Formula	Symmetry	Method	Result
BaPbHfZrO6	Cm	HSE06	average bond length from Hf to its 6 closest atoms 2.078 Å; average bond length from Zr to its 6 closest atoms 2.105 Å
HfZrH4S4	C2/m	r2SCAN+D3(BJ)	average bond length from Hf to its 6 closest atoms 2.538 Å; average bond length from Zr to its 6 closest atoms 2.561 Å
HfZr5S2Se10	P1	HSE06+D3	average bond length from Hf to its 6 closest atoms 2.640 Å
Hf3SSe3Te2	Cm	r2SCAN+D3(BJ)	average bond length from Hf to its 6 closest atoms 2.713 Å